We ran HSE06 on r²SCAN geometries on an O atom (bonded to 1 In, 1 Ga and 1 Zn at 1.82 to 2.13 Å) in amorphous InGaZnO4 (cooled at 3 K/ps) (defect-free, quenched sample 3) (remark: such values missed their lab check; a learned potential made the glass) and found that its ¹⁷O NMR quadrupolar coupling parameter C_Q is 4.73 MHz.
When Si-site Cd in α-quartz silicon(IV) oxide (net magnetization 1 μB (q = -1), 0 μB (q = -2)) is calculated with DFT-r2SCAN (remark: such barriers missed their lab check, and real ones can be far lower), the ΔEb for h⁺ capture (Marcus), initial charge state -2 is 1.35 eV.